First-principles data

GFN1-xTB (tight binding) run on ordered Sn0.25Ge0.5Si0.25 (Cm), ordered, space group R3m, 75% unlike pairs finished: energy relative to the Cm ordering with 62% unlike pairs = 31.46 meV/atom